Simulation summary

1. Ag₄Ti₅ (space group P3m1): r²SCAN bulk modulus 109 GPa
2. GeSe₃Zn(210) surface (space group P222₁): r²SCAN surface energy 0.4 J/m²
3. Ba8Ta14WTcO48 (space group C2): r²SCAN energy of formation -3.2 eV per atom
4. In3Al7Sb10 (space group C222): r2SCAN+rVV10 density 4.74 g/cm³, energy above competing phases 5 meV/atom, cohesive energy 3.33 eV/atom
5. CIr₂W₃Zn (space group Fd-3m): GGA-PBEsol energy of formation 0.0 eV per atom
6. C₃HfNbTa (space group Imm2): GGA-PBEsol shear modulus 218 GPa, Young's modulus 528 GPa
7. AcAs₂Ni₂(20-1) surface (space group P2₁/m), no spin: r²SCAN surface energy 1.0 J/m²
8. Se₂SmTl (space group R-3m): r²SCAN bulk modulus 42 GPa
9. Ba₄Mn₅O₁₈Rb₂Te (space group R-3m): r2SCAN+U calculated least direct gap 1.48 eV
10. Li2CdSiS4 (space group P-421m), Ag on Cd's site: r2SCAN, against HSE06's band edges dopant acceptor level above the valence-band top 1.01 eV, defect's deepest level, from the nearer band edge 1.01 eV
11. Cu2HgSnTe3S (space group Cm): r2SCAN+rVV10 net moment 0.0 μB per atom
12. N₂NbTi (space group R-3m): r²SCAN energy of formation -1.5 eV per atom
13. Al₅Rh₂ (space group Ibam): r²SCAN calculated band gap 0.0 eV
14. F₄O₄Sn₃ (space group P2₁/c): r2SCAN+rVV10 density 5.98 g/cm³, energy above competing phases 23 meV/atom, cohesive energy 4.56 eV/atom
15. GaPSZn (space group R3m): HSE06+D3 net moment 0.0 μB per atom
16. Al₄Mn (space group Im-3m): r²SCAN shear modulus 60 GPa, Young's modulus 144 GPa
17. Ag3Au8 (space group C2/m), (31-2) surface: r²SCAN surface energy 0.9 J/m²
18. Ca₃La₂Ni₇ (space group P-3m1): r2SCAN+rVV10 net moment 0.0 μB per atom
19. Ag₈Bi₇Cl₄₈Cs₁₆Tl(111) surface (space group Fm-3m): r²SCAN surface energy 0.2 J/m²
20. LiMgNaSe₄Sn(112) surface (space group I-4): r2SCAN+rVV10 surface energy 0.6 J/m²
21. BaMgSb (space group P4/nmm): r²SCAN largest atomic moment 0.27 μB, magnetisation 0.11 T, size of the spin polarisation at Fermi level 67 %
22. BCTiW (space group Cmcm): r²SCAN shear modulus 192 GPa, Young's modulus 473 GPa
23. CdO₇Sn₃ (space group P-1): r²SCAN volume 13 Å³ per atom
24. O₈SSeSn (space group P-3): r2SCAN+rVV10 electrons' distance to the next band at their edge 0.63 eV, holes' least distance to the next band, among the states near their edge 0.00 eV, hole mass in the lightest direction 11.93 mₑ, hole mass in the heaviest direction 16.5 mₑ, distance from the holes' edge to the other spin's 0.00 eV, holes' distance to the next band at their edge 0.17 eV
25. Al₇As₁₆CdGa₇Pb (space group C2): r²SCAN volume 24 Å³ per atom
26. Ta2CTe2 (space group R-3m): rev-vdW-DF2 net moment 0.0 μB per atom
27. CaMg₄O₅ (space group I4/m): r²SCAN hole self-trapping energy 0.45 eV, depth of the self-trapped hole's level 1.89 eV
28. CsPb10ScHfO24 (space group Cm): r2SCAN+rVV10 bulk modulus 81 GPa
29. YCu16Zn7AlSi7Te32 (space group Cm), (11-1) surface: r²SCAN surface energy 0.4 J/m²
30. MnIrBi4 (space group P21212), (102) surface: r2SCAN+rVV10 work function 4.3 eV
31. PbPt₈(100) surface (space group I4/mmm): r²SCAN work function 5.0 eV
32. Ba₂O₆SnTi (space group Fm-3m): r2SCAN for the defects, against the other code's G0W0 band edges p-type doping limit above G0W0's valence-band top 1.05 eV, n-type doping limit below G0W0's conduction-band bottom 1.22 eV